Task: estimate the GGA-PBEsol result for ordered AlP0.5As0.25Sb0.25 in R3m (remark: without LO-TO splitting).
Answer: ω_max(Γ) 443 cm⁻¹

Task: estimate the GGA-PBEsol result for NbPtAl2 in P4/mmm (uniaxial [001] strain of +1.5%) (remark: without LO-TO splitting).
Answer: ω_max(Γ) 341 cm⁻¹

Q: What does optB88-vdW give for Fe4HfSi3 in P4/mmm (remark: without LO-TO splitting)?
A: The ω_max(Γ) is 416 cm⁻¹.

Task: estimate the PET-OMAD-S (machine-learned potential) result for Sr3BiO in Pm-3m (remark: without LO-TO splitting).
Answer: ω_max(Γ) 243 cm⁻¹

Q: What does r²SCAN+D3(BJ)-ATM give for YScCu2O2S2 in P4mm (remark: without LO-TO splitting)?
A: The ω_max(Γ) is 572 cm⁻¹.

Q: What does MACE-MPA-0 (machine-learned potential) give for LuGeNO2 in Imma (remark: without LO-TO splitting)?
A: The ω_max(Γ) is 706 cm⁻¹.

Task: estimate the GGA-PBEsol result for Sr6SnO8 in Fm-3m (remark: without LO-TO splitting).
Answer: ω_max(Γ) 484 cm⁻¹

Task: estimate the GGA-PBEsol result for Sr2NiCuSb2 in P-6m2 (+2.4% (0001) biaxial strain, out-of-plane dimension fixed) (remark: without LO-TO splitting).
Answer: ω_max(Γ) 183 cm⁻¹

Q: What does r2SCAN meta-GGA give for Ba2GaAl in R3m (+4.5% biaxial strain in the (0001) plane) (remark: without LO-TO splitting)?
A: The ω_max(Γ) is 251 cm⁻¹.

Q: What does PET-OMAD-S (machine-learned potential) give for RbBC in P6_3/mmc (remark: without LO-TO splitting)?
A: The ω_max(Γ) is 856 cm⁻¹.

Q: What does r2SCAN meta-GGA give for GeSiO3 in R-3 (remark: without LO-TO splitting)?
A: The ω_max(Γ) is 802 cm⁻¹.

Task: estimate the PET-OMat-S (machine-learned potential) result for SrPdAl3 in I4mm (remark: without LO-TO splitting).
Answer: ω_max(Γ) 288 cm⁻¹

Q: What does MACE-MPA-0 (machine-learned potential) give for InAl6Sb3As4 in C2/m (at p = 2 GPa) (remark: without LO-TO splitting)?
A: The ω_max(Γ) is 248 cm⁻¹.

Task: estimate the BEEF-vdW result for SrNiCuGa in R3m (remark: without LO-TO splitting).
Answer: ω_max(Γ) 218 cm⁻¹

Q: What does r²SCAN+D3(BJ) give for ordered TiS0.5Se0.5Te in P3m1 (remark: without LO-TO splitting)?
A: The ω_max(Γ) is 351 cm⁻¹.

Q: What does HSE06 hybrid DFT give for LaMo2Ge2C in P4/mmm (remark: without LO-TO splitting)?
A: The ω_max(Γ) is 495 cm⁻¹.

Q: What does HISS+SOC give for ordered CsK0.5Rb0.5AuP in Pm (at p = 8 GPa) (remark: without LO-TO splitting)?
A: The ω_max(Γ) is 371 cm⁻¹.

Task: estimate the GGA-PBEsol result for In2NP in Pmm2 (remark: without LO-TO splitting).
Answer: ω_max(Γ) 523 cm⁻¹

Task: estimate the GGA-PBEsol result for Pb3Sn2SeTe4 in R-3m ((11-20) biaxial strain, ε = +1.6%) (remark: without LO-TO splitting).
Answer: ω_max(Γ) 133 cm⁻¹

Task: estimate the HSE06 hybrid DFT result for LaCuS2 in P3m1 (+1.5% shear deformation between [0001] and [1-100]) (remark: without LO-TO splitting).
Answer: ω_max(Γ) 311 cm⁻¹

Task: estimate the GGA-PBEsol result for CsClF6 in R-3 ((0001) biaxial strain, ε = +0.8%) (remark: without LO-TO splitting).
Answer: ω_max(Γ) 589 cm⁻¹

Task: estimate the HISS result for LuCo2Ge2 in I4/mmm (+3% uniaxial strain along [001], other dimensions held) (remark: without LO-TO splitting).
Answer: ω_max(Γ) 327 cm⁻¹

Task: estimate the SevenNet-0+D3(BJ) (machine-learned potential) result for RhAlBr6 in C2 (remark: without LO-TO splitting).
Answer: ω_max(Γ) 267 cm⁻¹

Task: estimate the r2SCAN meta-GGA result for RbAg2AuS2 in C2/m (+1.6% (010) biaxial strain, out-of-plane dimension fixed) (remark: without LO-TO splitting).
Answer: ω_max(Γ) 344 cm⁻¹